Computed values

Within ωB97M-V/SMD//B3LYP-D4 with no outer waters, [Ce(NH₂O)(H₂O)₆]²⁺ dissolved in water (distorted dodecahedral, doublet, ligand bound by 1 O on N and 1 amine N; ligand, in any protonation state: hydroxylamine) is found to have a Wiberg bond order from Ce to the ligand's O on N of 0.72, a ligand amine N–Ce Wiberg bond order of 0.37, a lowest Ce–H2O bond order (Wiberg) of 0.27 and a Ce–H₂O Wiberg bond order (highest value) of 0.30.